Simulation summary

Within r2SCAN+U+rVV10, CdCl2-type NiCl$_2$ is found to have a rigidity modulus of 18 GPa and a Young's modulus E of 45 GPa. Within DFT-r2SCAN, the (110) face of TiMnFe$_4$ (#216) is found to have a γ$_{surf}$ of 2.30 J m-2. RuNbO5 (P2/c) was studied in r2SCAN+rVV10, where its crystal density equals 5.83 g/cm^3, its energy relative to the most stable decomposition products equals 23 meV atom⁻¹ and its cohesive energy equals 5.94 eV per atom. LiFeAl3As4 (R3m) was studied in DFT-r2SCAN, where its net spin moment equals 0.00 μ_B/atom. The (11-24) face of MgVMo$_3$N$_6$ (#188) was studied in DFT-r2SCAN, where its work function Φ equals 3.92 eV. Within DFT-r2SCAN, Th5Be3Si3 (Amm2) is found to have a crystal density of 8.77 g/cm^3, an energy relative to the most stable decomposition products of 51 meV atom⁻¹, a cohesive energy of 5.52 eV per atom and a density of states at the Fermi level of 0.50 per eV per atom. Zr$_2$PON (#58) was studied in r2SCAN+rVV10, where its net spin moment equals 0.00 μ_B/atom. ScGaN2 (P3m1) was studied in DFT-r2SCAN, where its mean atomic volume equals 11.4 Å³/atom. Within DFT-r2SCAN, Mn$_2$NiAl$_3$ (#123) is found to have a formation energy of -0.43 eV per atom. Within DFT-r2SCAN, Rb3Cu2Cl9 (R-3c) is found to have a rigidity modulus of 6 GPa and a Young's modulus E of 16 GPa. Within r2SCAN+U+rVV10, Rh2O3(II)-type Fe$_2$O$_3$ (#60) is found to have a largest local moment of 3.90 μ_B, a saturation magnetization of 0.00 T and an energy change from FM to the most stable non-FM ordering of -220 meV per magnetic atom. In experiments on Fe2O3 (α, R-3c), the ordered moment is 4.9 μB (for Fe). In experiments on Fe2O3 (γ), the saturation magnetisation is 0.52 T (298 K). TaW$_2$N$_5$ (#29) was studied in DFT-r2SCAN, where its mean atomic volume equals 11.2 Å³/atom.